First-principles data

Mg$_{2}$LiNaAs$_{2}$ [P4/nmm]; r²SCAN+rVV10; ΔE vs. competing phases 11 meV/atom
CsNbO3 [C2/m]; DFT (r2SCAN); ΔE vs. competing phases 86 meV/atom
ordered ZrBr$_{0.5}$Cl$_{0.5}$ [R3m]; r²SCAN+rVV10; ΔE vs. competing phases 4 meV/atom; DOS at the Fermi level 0.19 per eV per atom
Be$_{2}$LiKF$_{6}$ [P4$_{2}$/n]; r²SCAN+rVV10; ΔE vs. competing phases 28 meV/atom
cubic lithium zinc antimonide; DFT (r2SCAN); ΔE vs. competing phases -48 meV/atom
PdSr$_{2}$C$_{3}$ [P3m1]; DFT (r2SCAN); ΔE vs. competing phases 34 meV/atom; DOS at the Fermi level 0.28 per eV per atom
PbMgSe2 [Pmn21]; rev-vdW-DF2; ΔE vs. competing phases 47 meV/atom
Rb2KPOS3 [Cm, monoclinic]; DFT (r2SCAN); ΔE vs. competing phases 38 meV/atom
Rb$_{2}$SiTe$_{3}$ [P$\bar{1}$]; r²SCAN+rVV10; ΔE vs. competing phases 8 meV/atom
NbLi$_{3}$S$_{4}$ [I$\bar{4}$2m]; DFT (r2SCAN); ΔE vs. competing phases 18 meV/atom
In2ZrBr3Cl3 [R3]; r²SCAN+rVV10; ΔE vs. competing phases 8 meV/atom
beryllium polyphosphate (BeP$_{2}$O$_{6}$) [Cc]; r²SCAN+rVV10; ΔE vs. competing phases 36 meV/atom
Ge$_{2}$Se$_{3}$Cl$_{2}$ [Imm2]; r²SCAN+D4; ΔE vs. competing phases 13 meV/atom
PdK$_{2}$C$_{2}$ [P$\bar{3}$m1]; DFT (r2SCAN); ΔE vs. competing phases -25 meV/atom
Nb$_{2}$NaRbO$_{6}$ [Pm]; DFT (r2SCAN); ΔE vs. competing phases 28 meV/atom
RbNaTa2O6 [Pmm2]; DFT (r2SCAN); ΔE vs. competing phases 28 meV/atom
GaAlF6 [Imma]; r²SCAN+rVV10; ΔE vs. competing phases 40 meV/atom
Pd$_{2}$SrSi$_{2}$ [I4/mmm]; DFT (r2SCAN); ΔE vs. competing phases -12 meV/atom; DOS at the Fermi level 0.54 per eV per atom
PdLi$_{2}$ [P$\bar{3}$m1]; DFT (r2SCAN); ΔE vs. competing phases -27 meV/atom; DOS at the Fermi level 0.23 per eV per atom
plumbous oxide (PbO) [Pnma]; r²SCAN+rVV10; ΔE vs. competing phases 35 meV/atom
hexagonal GaNiMn; DFT (r2SCAN); ΔE vs. competing phases -29 meV/atom; DOS at the Fermi level 0.39 per eV per atom
InGaS2 [P-1]; r²SCAN+rVV10; ΔE vs. competing phases 44 meV/atom
ordered W$_{0.5}$Mo$_{0.5}$O$_{3}$ [Pc]; r²SCAN+rVV10; ΔE vs. competing phases 8 meV/atom
LiBF4 [I41/amd]; r²SCAN+rVV10; ΔE vs. competing phases 33 meV/atom
LuAlO3 [R3c]; DFT (r2SCAN); ΔE vs. competing phases 60 meV/atom
CsSiPTe [C2]; r²SCAN+rVV10; ΔE vs. competing phases 121 meV/atom
Th$_{3}$CuPO$_{5}$ [P3m1]; DFT (r2SCAN); ΔE vs. competing phases 141 meV/atom
RhCs$_{3}$ClF$_{5}$ [Cm]; r²SCAN+rVV10; ΔE vs. competing phases 12 meV/atom
Ni$_{3}$Na$_{2}$S$_{4}$ [Fmmm]; DFT (r2SCAN); ΔE vs. competing phases 9 meV/atom
BeKB$_{3}$N$_{4}$ [P$\bar{6}$m2]; DFT (r2SCAN); ΔE vs. competing phases 5 meV/atom
Tl3Sb [R-3c]; DFT (r2SCAN); ΔE vs. competing phases 40 meV/atom; DOS at the Fermi level 0.47 per eV per atom
ScBC [P$\bar{6}$m2]; DFT (r2SCAN); ΔE vs. competing phases 36 meV/atom; DOS at the Fermi level 0.09 per eV per atom